First-principles data

When Co on the Si sublattice at the Σ5 (310)[001] symmetric tilt GB of CoSi2 with the fluorite structure (on an Si site 0.2 Å from the boundary plane, one antisite atom per 0.89 nm²) is calculated with r2SCAN meta-GGA (remark: not checked against measurements), the E_seg relative to a substitutional site in bulk CoSi2 (negative if bound) is -0.55 eV.
We ran r2SCAN meta-GGA on substitutional S on the Si site at the Si-terminated CoSi2(111)/N-terminated WC-type TaN(0001) coincidence interface (substituting on the most open Si site, one solute atom per 0.86 nm², matched at 7:12 surface cells, rotated by 10.9°, TaN strained by -2.2% and -2.2%) (remark: not checked against measurements; an idealized interface, with no sites tried inside the TaN; a lower structure may exist; the clean interface may be only metastable) and found that its E_seg relative to a substitutional site in bulk CoSi2 (negative if bound) is -0.19 eV.